With PBEsol, we obtain for a (110)-oriented surface of tetragonal MgYSc4 (P4/mmm) (9.4 Å thick film) an average DOS within approximately ±0.2 eV of the Fermi level of 1.944 states/eV per atom.

With PBEsol, we obtain for rhombohedral InGa4P2Sb3 (R3m) an average DOS within approximately ±0.2 eV of the Fermi level of 0.035 states/eV per atom.

Calculations on a (100)-oriented surface of orthorhombic ZrIrCu (Cmcm) (8.4 Å thick film) with r²SCAN+SOC yield an average DOS within approximately ±0.2 eV of the Fermi level of 0.602 states/eV per atom.

Calculations on a (010)-oriented surface of monoclinic Y6SbTe3S2 (C2/m) (6.2 Å thick film) with HSE06 yield an average DOS within approximately ±0.2 eV of the Fermi level of 0.492 states/eV per atom.

With HSE06, we obtain for a (110)-oriented surface of monoclinic Pt2Ni3Al5 (P2/m) (10.9 Å thick film) an average DOS within approximately ±0.2 eV of the Fermi level of 0.322 states/eV per atom.

With HSE06, we obtain for a (100)-oriented surface of orthorhombic LaBi2Sb2 (Cmcm) (6.7 Å thick film) an average DOS within approximately ±0.2 eV of the Fermi level of 0.286 states/eV per atom.

With HSEsol, we obtain for a (11-20)-oriented surface of hexagonal TiCuAl (P-6m2) (4.2 Å thick film) an average DOS within approximately ±0.2 eV of the Fermi level of 0.717 states/eV per atom.

Calculations on the (110) surface of Ca4YSe5 (I4/m) (13.0 Å film) with LDA yield an average DOS within approximately ±0.2 eV of the Fermi level of 0.262 states/eV per atom.

With HSE06, we obtain for the (11-20) surface of Hf4C2SiGe (P-6m2) (4.9 Å film) an average DOS within approximately ±0.2 eV of the Fermi level of 0.515 states/eV per atom.

Calculations on Mo4GaGeC2 (P-6m2) with PBEsol yield an average DOS within approximately ±0.2 eV of the Fermi level of 0.533 states/eV per atom, a G_VRH of 100.3 GPa, a modulus of elasticity (Hill average) of 260.9 GPa, a C11 of 324.1 GPa, a C12 of 130.8 GPa and a C13 of 182.1 GPa.

With HISS, we obtain for tetragonal FeTi2Si2 (P4/mbm) an average DOS within approximately ±0.2 eV of the Fermi level of 0.184 states/eV per atom, a DOS spin polarization near E_F of 17.19 % and a largest atomic spin magnetic moment of 2.927 Bohr magnetons.

With optPBE-vdW, we obtain for a (001)-oriented surface of orthorhombic Ni4Al (Imma) (11.9 Å thick film) an average DOS within approximately ±0.2 eV of the Fermi level of 1.129 states/eV per atom, a DOS spin polarization near E_F of -33.21 % and a largest atomic spin magnetic moment of 0.285 Bohr magnetons.

Calculations on cubic MgZrPtPd (F-43m) with PBEsol yield an average DOS within approximately ±0.2 eV of the Fermi level of 0.621 states/eV per atom, a Fermi-surface average of v_F of 5.398 10⁵ m/s, a G_VRH of 38.93 GPa, a modulus of elasticity (Hill average) of 107.5 GPa, a C11 of 177.7 GPa and a C12 of 137.0 GPa.

With r2SCAN, we obtain for a (11-20)-oriented surface of trigonal V3CoNi2Si3 (P3m1) (7.4 Å thick film) an average DOS within approximately ±0.2 eV of the Fermi level of 0.693 states/eV per atom.

Calculations on a (010)-oriented surface of orthorhombic CoPt6Ni5 (Cmmm) (17.1 Å thick film) with PBEsol yield an average DOS within approximately ±0.2 eV of the Fermi level of 1.370 states/eV per atom, a DOS spin polarization near E_F of -48.27 % and a largest atomic spin magnetic moment of 2.000 Bohr magnetons.

Calculations on Au2Al (Cmc21) with BEEF-vdW yield an average DOS within approximately ±0.2 eV of the Fermi level of 0.264 states/eV per atom.

Calculations on tetragonal Mg5Rh4In (P4/mmm) with PBEsol yield an average DOS within approximately ±0.2 eV of the Fermi level of 0.520 states/eV per atom, a G_VRH of 50.89 GPa, a modulus of elasticity (Hill average) of 128.7 GPa, a C11 of 162.4 GPa, a C12 of 70.34 GPa and a C13 of 67.39 GPa.

Calculations on the (101) surface of ZrCr2Al4 (I4/mmm) (7.9 Å film) with PBEsol yield an average DOS within approximately ±0.2 eV of the Fermi level of 0.707 states/eV per atom.

With r²SCAN+SOC, we obtain for the (100) surface of Cu7GaSi2 (I4/mmm) (4.0 Å film) an average DOS within approximately ±0.2 eV of the Fermi level of 0.299 states/eV per atom.

Calculations on the (11-20) surface of RhPt3 (R-3m) (8.2 Å film) with HSE06 yield an average DOS within approximately ±0.2 eV of the Fermi level of 1.054 states/eV per atom.

With PBEsol, we obtain for a (110)-oriented surface of tetragonal Hf3Fe2Cu (P4/mmm) (4.4 Å thick film) (remark: doubtful) an average DOS within approximately ±0.2 eV of the Fermi level of 0.840 states/eV per atom.

Calculations on a (100)-oriented surface of tetragonal ZrPt7Ge2 (I4/mmm) (6.0 Å thick film) with r2SCAN yield an average DOS within approximately ±0.2 eV of the Fermi level of 0.477 states/eV per atom.

With PBEsol, we obtain for a (100)-oriented surface of monoclinic AuAg4In (C2/m) (13.0 Å thick film) an average DOS within approximately ±0.2 eV of the Fermi level of 0.282 states/eV per atom.

With PBEsol, we obtain for tetragonal Zr3Se2 (I4/mmm) an average DOS within approximately ±0.2 eV of the Fermi level of 0.450 states/eV per atom, a G_VRH of 51.57 GPa, a modulus of elasticity (Hill average) of 125.7 GPa, a C11 of 184.6 GPa, a C12 of 108.8 GPa and a C13 of 43.48 GPa.

With HSE06+D3(BJ), we obtain for a two-dimensional structure of trigonal LaGeI (P-3m1) (1-layer-thick film) (remark: doubtful) an average DOS within approximately ±0.2 eV of the Fermi level of 0.259 states/eV per atom.

With HISS, we obtain for a (10-10)-oriented surface of rhombohedral AuBi2Sb (R-3m) (7.4 Å thick film) an average DOS within approximately ±0.2 eV of the Fermi level of 0.217 states/eV per atom.

Calculations on the (10-11) surface of Ag4Sn2Se5 (R-3m) (3.6 Å film) with BLYP yield an average DOS within approximately ±0.2 eV of the Fermi level of 0.734 states/eV per atom.

With PBEsol, we obtain for a (100)-oriented surface of orthorhombic NaNiO2 (Pmmn) (11.2 Å thick film) an average DOS within approximately ±0.2 eV of the Fermi level of 0.515 states/eV per atom, a DOS spin polarization near E_F of -41.21 % and a largest atomic spin magnetic moment of 1.377 Bohr magnetons.

Calculations on a (100)-oriented surface of orthorhombic BiSb3Te6 (Imm2) (4.3 Å thick film) with r2SCAN (remark: doubtful) yield an average DOS within approximately ±0.2 eV of the Fermi level of 0.385 states/eV per atom.

With PBEsol, we obtain for the (010) surface of Hf2NbAl (Cmcm) (4.9 Å film) an average DOS within approximately ±0.2 eV of the Fermi level of 0.888 states/eV per atom.

With SG4, we obtain for a (100)-oriented surface of orthorhombic Ba3Sr3Mg2 (Immm) (8.9 Å thick film) an average DOS within approximately ±0.2 eV of the Fermi level of 1.323 states/eV per atom.

With HSE12s, we obtain for a (010)-oriented surface of orthorhombic TiRh2 (Pnma) (8.2 Å thick film) an average DOS within approximately ±0.2 eV of the Fermi level of 0.497 states/eV per atom.